Q: What does DFT (PBEsol) give for pseudomorphic Zr on Mg(0001) (remark: the same calculation in r2SCAN+rVV10 missed its lab check on wetting)?
A: The ΔE_f (ML 1) per atom vs. unstrained bulk metal, negative for wetting is 0.78 eV, the formation energy per atom of monolayer 2 relative to the unstrained bulk metal is -0.15 eV, the formation energy per atom of monolayer 3 relative to the unstrained bulk metal is 0.01 eV, the change in surface energy on adding the first monolayer, relative to the bulk metal is 1.43 J m-2, the first-layer binding energy per atom with respect to isolated gas-phase atoms (positive if bound) is 6.01 eV and the subsurface burial energy of the first monolayer, per atom (negative if burial is favored) is -0.46 eV.

Task: estimate the r2SCAN+rVV10 result for a surface Rh atom (bonded to 9 Rh, and to Se of the adsorbate; 0.1 Å above the adsorbate-free surface's top heavy atom) beside reacted H2Se (split into Se (on Rh) and 2 × H (on Rh)) on pristine Rh(111) (coverage 1.01 per nm²) (remark: other products may be lower).
Answer: shortest Rh–Rh bond length 2.63 Å, longest Rh–Rh bond length 2.74 Å and distance from surface Rh to the bonded Se atom of the adsorbate 2.36 Å

Task: estimate the collision-limit rate theory on PBE0-D3(BJ)//ωB97X-D3(BJ) result for the gas-phase ligand exchange Al(CH3CH(CH3)O)(CH3)2 + AlH3 → AlH(CH3)2 + AlH2(CH3CH(CH3)O) (remark: not checked against measurements; no saddle was found, and the real rate may be far lower; the pair may be trapped as a complex).
Answer: log10 of an upper bound on the high-pressure-limit rate coefficient in cm³ molecule⁻¹ s⁻¹ at 100 °C -9.5, log10 of an upper bound on the high-pressure-limit rate coefficient in cm³ molecule⁻¹ s⁻¹ at 200 °C -9.4, log10 of an upper bound on the high-pressure-limit rate coefficient in cm³ molecule⁻¹ s⁻¹ at 300 °C -9.3 and log10 of an upper bound on the high-pressure-limit rate coefficient in cm³ molecule⁻¹ s⁻¹ at 400 °C -9.3

Q: What does DFT (r2SCAN) give for a Ga atom (bonded to 4 O; to 5 O without the defect; 3.86 Å from the defect) at an O vacancy holding one H (charge +1; as H on metal; the missing O was bonded to 3 Ga; nearest metals Ga at 1.7 Å, Ga at 1.9 Å, Ga at 2.1 Å, Ga at 3.3 Å and Ga at 3.4 Å) in amorphous Ga2O3 (a-Ga2O3) (remark: not checked against measurements; a learned potential made the glass; without the cell's charged background, about 0.2 eV higher per unit of positive charge; with the core hole its sign may differ)?
A: The Ga 1s XPS binding energy shift (initial-state approximation) referenced to the mean of all Ga sites in the defect-free film is 0.54 eV and the initial-state Ga 1s core-level binding energy shift relative to the same atom in the defect-free structure is 0.43 eV.

Q: What does TASK on r2SCAN geometries give for R3m InGaZnO4 with 11.1% of the In atoms replaced by Ge (1.4×10²¹ cm⁻³) (crystal with Ga and Zn in separate layers, periodic array of neutral dopants, at the undoped r2SCAN lattice, no spin-orbit coupling) (remark: not checked against measurements)?
A: The number of conduction-band electrons per donor is 1.

Task: estimate the r2SCAN on r2SCAN+rVV10 geometries result for a Sn atom (in Cl3H2HfO3Sn; bonded to 3 O, and to 2 O of the surface) of the adsorbed product of the step Sn-O-H* + HfCl4 → Sn-O-HfCl3* + HCl (earlier: SnCl4 binds at O-H and loses Cl as HCl, then H2O replaces the grafted group's Cl with OH, releasing HCl (three times)) on low-cristobalite SiO2 (101) facet terminated by single silanols at 4.9/nm² (coverage 0.61 per nm²) (remark: the product may have lower forms).
Answer: ground-state Bader charge of Sn 2.50 e, atoms-in-molecules (AIM) charge on Sn with the core vacancy present and its charge counted 2.81 e and gain in QTAIM electron population of the adsorbate due to the core hole (exaggerates the charge transfer) 0.27

Q: What does r2SCAN+rVV10 give for O3 adsorbed on a free monolayer of MoS2 (coverage 0.72 per nm², reacted: split into O (on S) and O2 (unbound), 1 O-O bond opened) (remark: not checked against measurements; other products may be lower)?
A: The adsorption energy of the reacted state relative to the gas-phase molecule (negative if exothermic) is -2.50 eV.

Task: estimate the LC-ωPBE-D3(BJ)/SMD//B3LYP-D4 result for the aqueous cleavage of the Hf-N bond of Hf(NH2)3-NHHf(NH2)3 (a cluster model of a nitrogen-rich nitride of Hf) by HF with H3O⁺ (3 further explicit waters, etchant at 1 mol/L, its parts already together, a path on which the metal first binds the new group) (remark: this method missed its lab check; the change with temperature is unreliable; the metal has fewer neighbors than in many solids, so may react far more easily than its film; the metal may hold too few waters; ωB97M-V's barriers on metals are below measured ones; forms with a further bridge, which can be much lower, were left out).
Answer: decadic logarithm of the Eyring–Polanyi rate per bond in s⁻¹ at 80 °C with the pre-formed etchant complex at 1 mol dm⁻³ 6.0